{"compound": "MoSSe", "system": "freestanding sheet, under an in-plane biaxial strain of +3%", "method": "HSE06@PBE", "remark": "doubtful", "ionization potential [eV]": 5.27}
{"compound": "In₂SeS", "system": "freestanding sheet", "method": "PBEsol+D3(BJ)-ATM+SOC", "remark": "doubtful", "ionization potential [eV]": 6.21}
{"compound": "HfZrS4", "system": "sheet, +1.2% uniaxial strain along a shortest lattice vector", "method": "HSE06@PBE", "ionization potential [eV]": 7.00}
{"compound": "TiSSe", "system": "freestanding sheet", "method": "r2SCAN", "ionization potential [eV]": 6.70}
{"compound": "hafnium diselenide (HfSe₂)", "system": "freestanding sheet, uniaxially strained in-plane by +2.4%, normal to a shortest lattice vector, remaining dimensions unchanged", "method": "LDA", "ionization potential [eV]": 5.63}
{"compound": "Pt3SeS5", "system": "sheet, +2.25% biaxial strain in its plane", "method": "PBE", "remark": "doubtful", "ionization potential [eV]": 6.30}
{"compound": "As₄Se₃S₃", "system": "freestanding sheet, uniaxially strained by +2% along a shortest lattice vector", "method": "r2SCAN", "remark": "doubtful", "ionization potential [eV]": 5.92}
{"compound": "HfSn₂SSe₅", "system": "freestanding sheet", "method": "r2SCAN", "ionization potential [eV]": 6.30}
{"compound": "W₂S₃Se", "system": "freestanding sheet, uniaxially strained by +1.5% along a shortest lattice vector", "method": "LDA", "remark": "doubtful", "ionization potential [eV]": 5.61}
{"compound": "BiSbS₃", "system": "freestanding sheet", "method": "HSE06@PBE", "remark": "doubtful", "ionization potential [eV]": 6.44}
{"compound": "ZrSSe", "system": "freestanding sheet", "method": "HSE06@PBE", "ionization potential [eV]": 6.37}
{"compound": "PbO", "system": "sheet, +2% uniaxial strain along a shortest lattice vector, other dimensions held", "method": "PBE0@PBE", "ionization potential [eV]": 6.14}